Computed values

| Formula | Space group | Functional | Result |
|---|---|---|---|
| CdZn7O8 | Cm | r2SCAN meta-GGA | density 5.89 g/cm³; energy above competing phases 27 meV/atom; cohesive energy 3.69 eV/atom |
| CaRhBi2 | P4/nmm | DFT-LDA | density 9.78 g/cm³; energy above competing phases 16 meV/atom; states at Fermi level 0.66 per eV per atom |